With r2SCAN ΔSCF on r2SCAN+rVV10 geometries, we obtain for an F atom (bonded to Si; one of 3 alike) of intact adsorbed SiF4 on fluorinated monoclinic HfO2(-111), with 18.3 F per nm² (coverage 0.76 per nm²) (remark: not checked against measurements; the surface is metastable, as it has a lower form) a F 1s BE shift (reference: F attached to Si in SiF4 vapor) of -0.43 eV, an initial-state contribution to the F 1s core-level shift relative to F bonded to Si in gas-phase SiF4 of 0.56 eV and a final-state component ΔE_final of the F 1s shift from F bonded to Si in SiF4 gas of -0.99 eV.